DFT results

elementary step CH3CH2CH3* → CH3CHCH3* + H* on the Al/Cu-terminated θ-CuAl2(101) surface by RPBE//rev-vdW-DF2 (remark: the reactant is unbound in this method, so this means little) => activation barrier from the adsorbed reactant 1.76 eV